DFT results

Within r2SCAN+SOC, a neutral Si-on-Rh antisite in La2RhSi3 in P6/mmm (24-atom cell, from the pure elements) is found to have a defect formation energy of 1.55 eV.